Computed values

Formula & System & Method & Principal ⁹Be hyperfine value (smallest in size) [MHz] & Principal ⁹Be hyperfine value (middle in size) [MHz] & Principal ⁹Be hyperfine value (largest in size) [MHz] \\
\hline
aluminum nitride & pair made of B incorporated on the Al sublattice and Be incorporated on the Al sublattice, charge 0, spin 1/2, about C1 symmetry, nucleus: Be with 3 N at 1.70 to 1.71 Å, part of the defect, 2.74 Å from the atom with the most spin & HSE & 0.04 & 1.61 & 1.65 \\